Task: estimate the DFT-r2SCAN result for YInGa$_2$ [P4/mmm].
Answer: number of 4s electrons per gallium atom in filled states 1.2, DOS-weighted average of E − E$_F$ over occupied Ga 4s states -5.98 eV, number of 4p electrons per gallium atom in filled states 2.0 and DOS-weighted average of E − E$_F$ over occupied Ga 4p states -3.01 eV

Q: What does DFT-r2SCAN give for Na$_2$MnIr$_2$S$_6$ [C2/m]?
A: The number of 3d electrons per manganese atom in filled states is 5.2, the Mn 3d-band center vs. VBM (occupied states) is -3.58 eV, the number of 5d electrons per iridium atom in filled states is 7.5, the Ir 5d-band center vs. VBM (occupied states) is -2.59 eV, the number of 3p electrons per sulfur atom in filled states is 4.6 and the S 3p-band center vs. VBM (occupied states) is -3.57 eV.